formula	space group	method	cell volume per atom [Å³ per atom]
Sr4SSe3	R-3m	r²SCAN	30.0